Relaxed structures from a DFT study of the reaction Al(CH3)2Cl* → Al(CH3)Cl* + CH3* on Al/Ni-terminated NiAl(110) precovered with 2.4 dmap per nm²

They can include metastable forms and reference structures, such as a clean host or a free molecule. Learned potentials proposed many of the starting structures, and made any amorphous part.

A slab (Al56C20H48N4Ni56O4), relaxed in rev-vdW-DF2 with the first 56 atoms held:
188
Lattice="14.112 0 0 -4.704 11.6418 0 0 0 25" pbc="T T F"
Ni 0 0 6
Ni 7.056 0 6
Al 4.704 0.832 6
Al 11.76 0.832 6
Ni 2.352 1.663 6
Ni 9.408 1.663 6
Al 0 2.495 6
Al 7.056 2.495 6
Ni 4.704 3.326 6
Ni 11.76 3.326 6
Al 2.352 4.158 6
Al 9.408 4.158 6
Ni 0 4.989 6
Ni 7.056 4.989 6
Al -2.352 5.821 6
Al 4.704 5.821 6
Ni 2.352 6.652 6
Ni 9.408 6.652 6
Al 0 7.484 6
Al 7.056 7.484 6
Ni -2.352 8.316 6
Ni 4.704 8.316 6
Al 2.352 9.147 6
Al 9.408 9.147 6
Ni 0 9.979 6
Ni 7.056 9.979 6
Al -2.352 10.81 6
Al 4.704 10.81 6
Ni 3.528 0 8.037
Ni 10.584 0 8.037
Al 1.176 0.832 8.037
Al 8.232 0.832 8.037
Ni 5.88 1.663 8.037
Ni 12.936 1.663 8.037
Al 3.528 2.495 8.037
Al 10.584 2.495 8.037
Ni 1.176 3.326 8.037
Ni 8.232 3.326 8.037
Al -1.176 4.158 8.037
Al 5.88 4.158 8.037
Ni 3.528 4.989 8.037
Ni 10.584 4.989 8.037
Al 1.176 5.821 8.037
Al 8.232 5.821 8.037
Ni -1.176 6.652 8.037
Ni 5.88 6.652 8.037
Al 3.528 7.484 8.037
Al 10.584 7.484 8.037
Ni 1.176 8.316 8.037
Ni 8.232 8.316 8.037
Al -1.176 9.147 8.037
Al 5.88 9.147 8.037
Ni -3.528 9.979 8.037
Ni 3.528 9.979 8.037
Al 1.176 10.81 8.037
Al 8.232 10.81 8.037
Al 11.741 0.824 10.027
Ni 2.334 1.661 10.032
Ni 9.395 1.668 10.019
Al 7.035 2.486 10.037
Ni 11.707 3.34 10.018
Ni -2.285 8.31 10.05
Ni 4.713 8.296 10.019
Al 9.419 9.148 10.011
Al 2.38 9.165 10.014
Ni 7.071 9.987 10.017
Al -2.356 10.808 10.049
Ni 7.06 0.007 10.134
Al 4.698 0.831 10.065
Al -0.031 2.479 10.051
Ni 4.709 3.329 10.073
Al 2.365 4.151 10.059
Al 9.403 4.174 10.076
Ni 0.013 5.002 10.113
Ni 7.071 5.003 10.062
Al 4.707 5.819 10.058
Al 11.758 5.82 10.085
Ni 9.375 6.641 10.116
Ni 2.344 6.658 10.076
Al 0.018 7.484 10.097
Al 7.058 7.504 10.077
Ni -0.001 9.978 10.052
Al 4.723 10.814 10.052
Ni 9.39 11.628 10.155
Ni 12.812 1.627 11.927
Ni 1.145 3.301 11.939
Ni 8.185 3.274 11.916
Ni 1.271 8.448 11.93
Ni -3.541 9.935 11.914
Ni 3.585 9.947 11.933
Ni 5.796 1.765 11.983
Ni 3.546 4.999 11.995
Ni 10.603 4.967 12.038
Ni -1.204 6.684 12.023
Ni 5.863 6.674 11.99
Ni 8.287 8.459 11.968
Ni -1.199 11.614 11.965
Ni 5.945 11.623 11.991
Al -1.216 4.072 12.121
Al 10.598 7.521 12.077
Al 5.909 9.149 12.134
Al 8.279 0.813 12.22
Al 3.471 2.502 12.197
Al 10.534 2.461 12.189
Al 5.881 4.208 12.182
Al 1.247 5.767 12.223
Al 3.546 7.495 12.2
Al 1.175 10.836 12.224
Al 1.192 0.847 12.253
Al 8.163 5.9 12.258
Al -1.188 9.162 12.413
Al 8.26 10.844 12.83
O 6.775 0.456 13.457
O 0.132 6.159 13.615
O 9.328 5.734 13.671
O 0.294 0.205 13.781
H 1.034 7.863 14.394
H 8.908 3.902 14.528
C 0.425 6.999 14.742
H 10.73 8.087 14.737
H -3.191 9.859 14.677
H 5.634 11.057 14.664
H 13.346 1.634 14.831
H 11.296 5.026 14.752
N -1.381 8.788 14.757
H 3.445 10.663 14.75
C 6.642 0.547 14.911
H 5.985 2.611 14.883
C 9.178 4.926 14.855
H -0.958 10.843 14.88
C -0.026 0.836 15.036
H 6.651 8.873 14.974
H 5.632 0.181 15.14
H 11.233 0.881 15.113
H 1.618 2.239 15.065
H 7.744 2.394 15.069
H 7.125 5.566 15.146
H -1.652 6.737 15.109
C -2.797 8.934 15.123
N 7.666 10.724 15.096
H 8.4 8.746 15.234
H 0.44 9.764 15.219
H 2.152 5.82 15.294
C -0.893 7.502 15.317
C 6.408 11.452 15.335
C 6.761 1.99 15.355
C -0.639 9.903 15.36
C 10.547 4.852 15.543
C 7.503 9.318 15.508
C 2.982 11.256 15.557
C 1.204 1.435 15.692
H -1.191 3.778 15.7
C 8.07 5.525 15.712
H 1.983 0.67 15.836
C 1.227 6.196 15.757
H 3.739 8.773 15.941
C 8.754 11.37 15.864
H 8.49 0.233 16.022
H 8.339 6.551 16.008
H 0.645 5.332 16.114
H 9.523 10.617 16.086
N 10.881 3.566 16.154
H -2.899 8.966 16.228
H 10.639 5.682 16.29
H 6.658 2.056 16.45
H -0.818 7.617 16.418
H 6.096 11.327 16.391
H -0.838 9.952 16.451
N 2.429 10.309 16.521
C 12.274 3.585 16.57
H 7.901 4.939 16.628
H 1.496 6.824 16.621
H 7.324 9.247 16.599
H 0.945 1.862 16.675
H 13.072 0.11 16.829
H 8.982 3.093 16.937
C 3.414 9.291 16.857
H 12.547 2.611 17.006
C 10.021 3.21 17.271
H -1.634 4.37 17.338
H 4.314 9.715 17.36
H 5.831 0.035 17.458
H 2.966 8.551 17.537
H 10.349 2.247 17.69
C 1.926 10.967 17.715
H 10.045 3.969 18.088
H 2.724 11.528 18.258
H 1.506 10.217 18.402
